DFT results

compound, system, functional, remark, result
Al(111) (clean surface), "ordered monolayer of the thiol C12H26S (R-SH → RS* + ½ H2, R = dodecyl), areal density 4.84 nm⁻², 1-molecule supercell", BEEF-vdW on rev-vdW-DF2 geometries, this kind of calculation missed its lab check; such changes were mostly too negative; a thicker slab binds a little more weakly, work function shift ΔΦ on coating -0.77 eV
Ta(110) (clean surface), "ordered monolayer of the amine C6H7N (R-NH2 → RNH2*, R = phenyl), areal density 3.72 nm⁻², 2-molecule supercell", r2SCAN+rVV10 on rev-vdW-DF2 geometries, "this kind of calculation missed its lab check; such changes were mostly too negative; a ring has leant over, and binds through its carbons", work function shift ΔΦ on coating -2.27 eV
"diamond(111), with one H on each top C atom", "ordered monolayer of the alkene C10H20 (C-H* + R-CH=CH2 → C-CH2CH2R*, R = octyl), 5.21 molecules per nm², 2 per cell", r2SCAN+rVV10 on rev-vdW-DF2 geometries, this kind of calculation missed its lab check; such changes were mostly too negative, "work function shift ΔΦ on coating (vacuum-level step, excluding band bending) -0.38 eV"
bare Mo(110), "ordered monolayer of the carboxylic acid C12H25NO2 (R-COOH → RCOO* + ½ H2, R = 11-aminoundecyl), 4.77 molecules per nm², 1 per cell", BEEF-vdW on rev-vdW-DF2 geometries, "this kind of calculation missed its lab check; such changes were mostly too negative; a carboxylate has bent over, and binds through its carbon too", work function shift ΔΦ on coating -1.47 eV